Simulation summary

[vdW-DF2] Rh(111) with adsorbed O2 and no other surface species or termination layer, molecular adsorption, coverage 1.01 nm⁻²: shortest bond from adsorbate O to surface Rh = 2.00 Å